Calculated properties

XeF$_{2}$ on unpassivated hexagonal La$_{2}$O$_{3}$(0001), undissociated, 0.83 molecules/nm² | RPBE-D3//r2SCAN+rVV10 (remark: not checked against measurements; at best metastable, as a reacted form is lower in r2SCAN+rVV10) | adsorption energy (negative if bound): -0.37 eV